[DFT (PBE)] TiRhAl2 in I4/mmm, #139, constrained to the TiCoAl2 lattice: magnetic moment = 0.3 μB per atom